First-principles data

According to rev-vdW-DF2, the CH3C(CH)N + O → CH2C(CH)N + OH reaction with all species adsorbed on Mo(111) has a r(C···H) of the scissile bond in the transition structure of 1.47 Å, a forming H-O bond distance at the TS of 1.19 Å, an absolute value of the transition-state imaginary frequency, frozen slab of 1233 1/cm, a total net Bader charge of the adsorbed species in the TS geometry of -2.44 e and a ΔZPE‡ (forward) of -0.13 eV.

According to rev-vdW-DF2, CH3CH(a) → CH3C(a) + H(a) on the Si-terminated (112) face of the tetragonal polymorph of MoSi2 has a r(C···H) of the scissile bond in the transition structure of 1.66 Å, an absolute value of the transition-state imaginary frequency, frozen slab of 849 1/cm, a total net Bader charge of the adsorbed species in the TS geometry of -1.58 e and a ΔZPE‡ (forward) of -0.14 eV.

According to rev-vdW-DF2, the reaction Ni(dmap)2* → Ni(CH3N(CH3)CH2C(CH3)O)(dmap)* + H* on Al/Ni-terminated NiAl(110) (dmap: 1-dimethylamino-2-propoxide) has a r(C···H) of the scissile bond in the transition structure of 1.67 Å, an absolute value of the transition-state imaginary frequency, frozen slab of 795 1/cm, a total net Bader charge of the adsorbed species in the TS geometry of -1.02 e and a ΔZPE‡ (forward) of -0.19 eV.

At the rev-vdW-DF2 level, the reaction dmpd* → CH3C(CH2)CC(CH2)CH3* + H* on Ru(10-11) (dmpd: 2,4-dimethylpentadienyl) shows a r(C···H) of the scissile bond in the transition structure of 1.63 Å, an absolute value of the transition-state imaginary frequency, frozen slab of 804 1/cm, a total net Bader charge of the adsorbed species in the TS geometry of -0.72 e and a ΔZPE‡ (forward) of -0.12 eV.

At the rev-vdW-DF2 level, the reaction CpH* → (Cp)* + H* on Ni-terminated δ-Ni2Si(100) (axes b < a < c) shows a r(C···H) of the scissile bond in the transition structure of 1.59 Å, an absolute value of the transition-state imaginary frequency, frozen slab of 899 1/cm, a total net Bader charge of the adsorbed species in the TS geometry of -0.38 e and a ΔZPE‡ (forward) of -0.18 eV.

At the rev-vdW-DF2 level, the reaction Ir(EtCp)(cod)* → Ir(cyclo[C(CHCH3)CHCHCHCH])(cod)* + H* on Si-terminated IrSi(011) (axes b < a < c) (cod: 1,5-cyclooctadiene) (remark: the barrier may be too low, as DFT didn't follow the whole path; the barrier may be far too high, as the path may not begin at the reactant's lowest pose) shows a r(C···H) of the scissile bond in the transition structure of 1.80 Å, an absolute value of the transition-state imaginary frequency, frozen slab of 70 1/cm, a total net Bader charge of the adsorbed species in the TS geometry of -0.36 e and a ΔZPE‡ (forward) of -0.18 eV.

According to rev-vdW-DF2, CH2N(ad) → HCN(ad) + H(ad) on β-Mo2N(001) (Mo/N-terminated) has a r(C···H) of the scissile bond in the transition structure of 1.74 Å, an absolute value of the transition-state imaginary frequency, frozen slab of 639 1/cm, a total net Bader charge of the adsorbed species in the TS geometry of -1.24 e and a ΔZPE‡ (forward) of -0.16 eV.

At the rev-vdW-DF2 level, the elementary step CH3CH(CH3)NCCHN* → CH3C(CH3)NCCHN* + H* at the Co/Si-terminated (100) surface of CoSi shows a r(C···H) of the scissile bond in the transition structure of 1.68 Å, an absolute value of the transition-state imaginary frequency, frozen slab of 632 1/cm, a total net Bader charge of the adsorbed species in the TS geometry of -2.02 e and a ΔZPE‡ (forward) of -0.17 eV.